Computed values

monoclinic La₆GeTe₅ in C2/m, monoclinic
functional: r²SCAN+rVV10
mean atoms-in-molecules (AIM) basin volume for La: 24.7 Å^3
mean atoms-in-molecules (AIM) basin volume for Ge: 37.9 Å^3
mean atoms-in-molecules (AIM) basin volume for Te: 42.8 Å^3